Calculated properties

| Formula | System | Method | Remark | ¹¹⁵In quadrupolar coupling constant C_Q [MHz] |
|---|---|---|---|---|
| a-InGaZnO₄ (cooling rate 270 K/ps) | In atom (bonded to 5 O; 1.83 Å from the defect) at an O vacancy (charge +2; the missing O was bonded to 3 In and 1 Zn; nearest metals In at 1.8 Å, Zn at 2.2 Å, In at 2.4 Å, In at 2.6 Å and Zn at 3.3 Å) | LAK on r²SCAN geometries | such values missed their lab check, which had only other elements; a learned potential made the glass; includes a lasting rearrangement of the glass | 213 |